YVRu2 [P4/mmm] was studied in r²SCAN, where its ε″ (interband, 3 eV) equals 25 and its ε″ (interband, 5 eV) equals 11.
Y$_{2}$MgAu$_{3}$Al$_{4}$ [P$\bar{4}$m2] was studied in r²SCAN, where its mean net atomic charge of Y from Bader analysis equals 1.72 e, its mean net atomic charge of Mg from Bader analysis equals 1.51 e, its mean net atomic charge of Au from Bader analysis equals -3.07 e and its mean net atomic charge of Al from Bader analysis equals 1.07 e.
Within r²SCAN, Zn$_{2}$Ge$_{3}$O$_{8}$ [C2/m] is found to have a stiffness coefficient c$_{44}$ of 92.0 GPa, a stiffness coefficient c$_{55}$ of 67.4 GPa, a stiffness coefficient c$_{66}$ of 11.1 GPa, a stiffness coefficient c$_{15}$ of 20.3 GPa, a stiffness coefficient c$_{25}$ of -10.0 GPa and a stiffness coefficient c$_{35}$ of -52.5 GPa.
Within r²SCAN, Y$_{5}$Ni$_{2}$Cu [I4/mcm] is found to have an yttrium 4d density of states at the Fermi energy per eV per yttrium atom of 1.27, a nickel 3d density of states at the Fermi energy per eV per nickel atom of 0.38 and a copper 3d density of states at the Fermi energy per eV per copper atom of 0.12.